formula & space group & method & result \\
\hline
RbAgUS$_3$ & Cmcm & DFT (r2SCAN) & formation energy per atom -1.42 eV per atom \\
Ba3Cu2ZnAs3 & P-62m & DFT (PBE) & magnetic moment 0.11 μ_B/atom \\
BaAu$_2$P$_4$ & C222 & DFT (r2SCAN) & magnetic moment 0.00 μ_B/atom \\
LiHfPtAl & F$\bar{4}$3m & DFT (r2SCAN) & ρ 10.88 g/cm3; cohesive energy E$_c$ 5.25 eV per atom \\